- Tc4Rh3B4 in Fmmm: r2SCAN net moment 0.0 μB/atom
- Ti3TlC in Pm-3m: r2SCAN net moment 0.0 μB/atom
- CsAcO2 in P63/mmc: r2SCAN net moment 0.0 μB/atom
- ScZrTe2 in P-6m2: PBEsol (remark: the magnetic order is undecided) net moment 0.1 μB/atom